a tunnelling model on r2SCAN (VASP, relaxed, spin orbit: False) predicts that In for Si in plane 2 (site 4, with 1 Mo and 2 Si as neighbours) at a contact of amorphous Mo0.33Si0.67 on Si, sample 1 has a log10(ρc [Ω·cm²]) of -8.87. r2SCAN (our DFT code, unrelaxed) predicts that Ga_Si at the a-Ti0.50Si0.50/Si interface (wide sample 1, layer 2, site 1, nearest neighbors: 1 Ti, 4 Si) has an energy change on segregation from the bulk of -1.07 eV and a shift in the Schottky barrier for electrons of 0.0854 eV.